Compound, Functional, Remark, Distance to the nearest Ag atom at the step's foot [Å], Atoms-in-molecules (Bader) charge at the step foot [e], Absolute value of the Hirshfeld magnetic moment at the step's foot [μB]
single Mo adatom at a triangular-microfacet step edge (B step) on the (111) face of Ag, r²SCAN+rVV10, "the adatom is metastable, as it's lower once it enters or rearranges the surface", 2.84, 0.44, 4.27